Calculated properties

compound; symmetry; functional; modulus of elasticity in shear [GPa]; tensile modulus [GPa]; Poisson ratio; D_calc [g/cm³]; bulk modulus under hydrostatic loading [GPa]; universal elastic anisotropy index; measured
Ba2NiGe3; Fmmm; DFT (r2SCAN); 33.8; 83.6; 0.24; 5.81; 52.6; 0.17; -
Fe3Ir; P4/mmm; DFT (r2SCAN); 104; 269; 0.29; 11.7; 218; 0.56; -
LiCoAs; P4/nmm; DFT (r2SCAN); 38.8; 96.2; 0.24; 5.43; 61.2; 0.90; -
ZrPt5P; P4/mmm; DFT (r2SCAN); 62.1; 171; 0.38; 16.4; 229; 0.52; -
CuInGeSe4; I-4; r²SCAN+rVV10; 20.3; 52.2; 0.28; 5.35; 39.9; 1.3; -
Nb4SnC2As; P-6m2; DFT (r2SCAN); 93.6; 241; 0.29; 8.07; 185; 0.54; -
Zr3NiIr2ZnIn2; Amm2; DFT (r2SCAN); 58.5; 156; 0.33; 10.5; 149; 1.5; -
Cu2CdSnTeSe3; Cm; r²SCAN+rVV10; 20.9; 56.2; 0.34; 5.88; 60.0; 0.96; -
Ni(NO3)3; Ima2; r²SCAN+U; 7.7; 20.8; 0.36; 1.97; 24.1; 11; -
MgCu5Ga7; Imm2; DFT (r2SCAN); 41.3; 109; 0.32; 7.29; 101; 0.02; -
Co7NiSi16; Fm-3m; DFT (r2SCAN); 81.3; 214; 0.32; 5.08; 196; 0.61; -
Zr4C3P; R-3m; DFT (r2SCAN); 145; 351; 0.21; 6.24; 201; 0.07; -
IrWTe4; Cm; r²SCAN+rVV10; 23.2; 58.0; 0.25; 9.26; 31.6; 3.9; -
Ba3Sn2As4; P21/c; r²SCAN+rVV10; 24.1; 60.2; 0.25; 5.34; 39.9; 1.1; -
Mg2TaAl5; I4/mmm; DFT (r2SCAN); 47.5; 122; 0.28; 4.45; 91.4; 1.2; -
CaLa3Al8; R3m; DFT (r2SCAN); 46.5; 113; 0.22; 4.21; 67.3; 0.04; -
Ho2HgO4; C2/m; DFT (r2SCAN); 54.8; 144; 0.31; 9.71; 125; 0.57; -
Li2In2Te3Se; C2; r²SCAN+rVV10; 12.5; 32.8; 0.32; 4.75; 29.4; 1.0; -
HfZr5In3; P6_3/mcm; DFT (r2SCAN); 51.5; 133; 0.29; 8.12; 106; 0.37; -
TiW2Ir9; P4/mmm; DFT (r2SCAN); 231; 569; 0.23; 20.6; 354; 0.19; -
HfS; P6_3/mmc; DFT (r2SCAN); 97.2; 242; 0.25; 10.3; 158; 1.2; -
Zn7P10; Fdd2; DFT (r2SCAN); 47.4; 118; 0.24; 4.17; 75.2; 0.45; -
Na5P3O10·6H2O; P-1; r²SCAN+rVV10; 14.8; 39.2; 0.33; 2.16; 37.6; 0.68; density 2.12 g/cm³
Sr2MgIn2; C2/m; DFT (r2SCAN); 15.2; 39.4; 0.29; 4.32; 31.4; 1.1; -